First-principles data

DFT-PBEsol predicts that orthorhombic Be2CN4Si (I2_12_12_1) has a hole effective mass (harmonic mean over directions) of 1.366 m0, a G_VRH of 175.7 GPa, a VRH-averaged elastic modulus E of 430.5 GPa, a highest Γ-point phonon frequency of the simulation cell of 1023 cm^-1, a Poisson's ratio (Hill) of 0.225 and a longitudinal sound velocity vl (polycrystalline) of 12.50 km/s.
TM gives trigonal In5N6Sc (P3m1) (remark: doubtful: the gap is so narrow that the bands may be inverted) a hole effective mass (harmonic mean over directions) of 0.175 m0.
DFT-r2SCAN gives triclinic In2SSe3Zn (P1) a hole effective mass (harmonic mean over directions) of 0.352 m0.
HLE16 predicts that tetragonal Ag4Br2ClI (I-4) has a hole effective mass (harmonic mean over directions) of 0.991 m0.
DFT-HSE06 predicts that rhombohedral NO3Tl (R3m) (remark: doubtful) has a hole effective mass (harmonic mean over directions) of 3.885 m0.
DFT-PBEsol predicts that rhombohedral ordered Si1.5Ge1.5N4 (R-3m) has a hole effective mass (harmonic mean over directions) of 0.824 m0, a G_VRH of 204.5 GPa, a VRH-averaged elastic modulus E of 488.9 GPa, an elastic constant C11 of 583.5 GPa and an elastic constant C12 of 129.7 GPa.
r2SCAN+rVV10 predicts that tetragonal Au2CdI4 (I-42m) has a hole effective mass (harmonic mean over directions) of 0.403 m0.
r2SCAN+rVV10 predicts that tetragonal CdMgP4Pb2 (I-4) has a hole effective mass (harmonic mean over directions) of 0.102 m0.
DFT-r2SCAN predicts that monoclinic AlBiS3 (P2_1/m) has a hole effective mass (harmonic mean over directions) of 0.507 m0.
DFT-PBEsol predicts that triclinic Hg3O8W2Zn (P1) has a hole effective mass (harmonic mean over directions) of 0.662 m0, a G_VRH of 21.42 GPa, a VRH-averaged elastic modulus E of 56.17 GPa, a highest Γ-point phonon frequency of the simulation cell of 900.1 cm^-1, an energy of mixing ΔE_mix (reference states: Zn2WO4 and Hg2WO4, both in space group C2/c) of -41.74 meV atom⁻¹ and a Poisson's ratio (Hill) of 0.311.
DFT (LDA) predicts that CdBiSbF8 (Cm) (remark: doubtful) has a hole effective mass (harmonic mean over directions) of 2.175 m0.
DFT-PBEsol predicts that rhombohedral CuF2K (R-3m) (remark: doubtful) has a hole effective mass (harmonic mean over directions) of 5.476 m0.
WC gives LiZrIrGe (F-43m) a hole effective mass (harmonic mean over directions) of 0.634 m0.
LMBJ predicts that rhombohedral Al2Ba2MgO6 (R-3m) has a hole effective mass (harmonic mean over directions) of 1.465 m0.
TASK gives BeHgSi2P4 (I-4) a hole effective mass (harmonic mean over directions) of 0.298 m0.
LMBJ predicts that cubic InLiPtTi (F-43m) has a hole effective mass (harmonic mean over directions) of 1.136 m0.
r2SCAN+D3(BJ)-ATM predicts that tetragonal P4SiSnZn2 (I-4) has a hole effective mass (harmonic mean over directions) of 0.256 m0.
DFT-PBEsol predicts that CoSbTe (P213) (remark: doubtful: the gap is so narrow that the bands may be inverted) has a hole effective mass (harmonic mean over directions) of 0.319 m0.
GAM predicts that orthorhombic CuHfS4Sc (Imma) (remark: doubtful: the gap is so narrow that the bands may be inverted) has a hole effective mass (harmonic mean over directions) of 0.395 m0.
DFT (LDA) predicts that monoclinic AlCr2GaS6 (Cm) (remark: doubtful) has a hole effective mass (harmonic mean over directions) of 1.794 m0.
DFT-r2SCAN predicts that tetragonal F5NaORb2Zr (I4mm) (remark: doubtful) has a hole effective mass (harmonic mean over directions) of 3.915 m0.
DFT-r2SCAN gives orthorhombic CdPb2S3 (Immm) a hole effective mass (harmonic mean over directions) of 0.297 m0.
AK13 predicts that monoclinic BrClFr (C2/m) (remark: doubtful) has a hole effective mass (harmonic mean over directions) of 2.449 m0.
DFT-r2SCAN gives trigonal AlO6ScW (P-31c) a hole effective mass (harmonic mean over directions) of 2.053 m0.